| compound | symmetry | functional | remark | result | experiment |
|---|---|---|---|---|---|
| V2MnB2 | Immm | r2SCAN meta-GGA | The state that began with all its spins parallel has moments of quite other sizes and reversed spins on V, and lies 6.0 meV per spin above this order in r2SCAN, which is far less than spins in those directions do in the model. So its spins don't follow the model, and none of these values can be relied on | Curie Weiss temperature 103 K | - |
| EuMgCdP$_2$ | P3m1, #156 | r2SCAN+U | - | Curie Weiss temperature 16 K | - |
| MnGaAlO$_4$ | Cmcm, #63 | r2SCAN meta-GGA | - | Curie Weiss temperature -150 K | - |
| NaFe$_3$O$_5$ | Pnnm, #58 | r2SCAN meta-GGA | - | Curie Weiss temperature -1230 K | - |
| Sc$_3$Cu$_2$In$_4$ | C2/m, #12 | r2SCAN meta-GGA | - | Curie Weiss temperature 154 K | - |
| B33 ZrCo | - | r2SCAN meta-GGA | - | Curie Weiss temperature 1.2 K; magnon bandwidth 681 meV; fastest magnon speed 140 km/s | - |
| Ba$_3$Cu$_2$O$_6$ | I4/mmm, #139 | r2SCAN meta-GGA | - | Curie Weiss temperature -190 K | - |
| NiAl$_2$Se$_4$ | R$\bar{3}$m, #166 | r2SCAN meta-GGA | - | Curie Weiss temperature -156 K | - |
| MnAl | P4/nmm | r2SCAN meta-GGA | - | Curie Weiss temperature -872 K | MnAl (phase not stated): Curie-Weiss temperature 646 K (approximate) |
| Ti5Ga3Al | P63/mcm | r2SCAN meta-GGA | - | Curie Weiss temperature 63 K | - |
| La5Tc2O12 | C2/m | r2SCAN meta-GGA | - | Curie Weiss temperature -204 K; fastest magnon speed 46 km/s | - |
| Mo$_4$Mn | I4/m, #87 | r2SCAN meta-GGA | - | Curie Weiss temperature 132 K | - |